At the r²SCAN level, a neutral Cs interstitial in CsCuSe in Cmcm (36-atom cell) (remark: doubtful) shows a net spin moment of the cell of 0.250 μB and a largest spin moment on one atom of 0.007 μB.
At the r²SCAN level, a neutral chlorine vacancy (1-fold site) in InCs2Cl5 in I4mm (cell size N_atoms = 32) shows a net spin moment of the cell of 0.999 μB and a largest spin moment on one atom of 0.331 μB.
At the r2SCAN+D3(BJ)-ATM level, lanthanum at the hafnium position in Zr2HfS4Se2 in P3m1 (substituted fraction x = 1/4) (remark: doubtful) shows a net spin moment of the cell of 0.000 μB and a largest spin moment on one atom of 0.000 μB.
According to r²SCAN, manganese at the copper position in CuAuMg4 in I422 (substituted fraction x = 1/4) (remark: doubtful) has a net spin moment of the cell of 3.658 μB.
At the LDA level, a neutral silver-on-titanium antisite in TiInAg3Se4 in P-43m (cell size N_atoms = 36) shows a net spin moment of the cell of 2.912 μB and a largest spin moment on one atom of 0.249 μB.
At the r2SCAN+rVV10 level, a neutral chlorine vacancy (site 3 of 3) in CrRbCl3 in C2/c (cell size N_atoms = 40) (remark: not the ground state) shows a net spin moment of the cell of 33 μB and a largest spin moment on one atom of 3.915 μB.
At the r²SCAN level, a neutral oxygen vacancy (next to 1 Hf, 1 Si and 1 Ti) in TiHfSi2O8 in Immm (cell size N_atoms = 48) (remark: doubtful: the moment doesn't fit the electron count, so bands are partly filled on this k-mesh) shows a net spin moment of the cell of 1.778 μB and a largest spin moment on one atom of 0.470 μB.
According to mTASK, tantalum at the titanium position (site 2 of 2) in TiSi3C4 in P3m1 (with 25% tantalum) (remark: doubtful) has a net spin moment of the cell of 0.469 μB and a largest spin moment on one atom of 0.200 μB.